Simulation summary

formula  symmetry  method  calculated energy band gap [eV]
ZrGeO4 (zirconium germanate)  No. 65  DFT-PBE  1.46